Task: estimate the r2SCAN result for SrMg₂(PO₄)₂ (space group P3̄).
Answer: single-axis rms displacement u_rms (Sr, 298 K) 0.106 Å, single-axis rms displacement u_rms (Mg, 298 K) 0.097 Å, single-axis rms displacement u_rms (P, 298 K) 0.088 Å and single-axis rms displacement u_rms (O, 298 K) 0.123 Å

Q: What does r2SCAN+rVV10 give for alpha-cadmium indium selenide?
A: The single-axis rms displacement u_rms (Cd, 298 K) is 0.136 Å, the single-axis rms displacement u_rms (In, 298 K) is 0.124 Å and the single-axis rms displacement u_rms (Se, 298 K) is 0.124 Å.

Task: estimate the r2SCAN result for YAlGeO₅ (space group Pbam).
Answer: single-axis rms displacement u_rms (Y, 298 K) 0.058 Å, single-axis rms displacement u_rms (Al, 298 K) 0.057 Å, single-axis rms displacement u_rms (Ge, 298 K) 0.052 Å and single-axis rms displacement u_rms (O, 298 K) 0.068 Å

Task: estimate the r2SCAN+U result for Fe₃O₂(PO₄)₂ (space group P2₁/c).
Answer: single-axis rms displacement u_rms (Fe, 298 K) 0.072 Å, single-axis rms displacement u_rms (P, 298 K) 0.068 Å and single-axis rms displacement u_rms (O, 298 K) 0.096 Å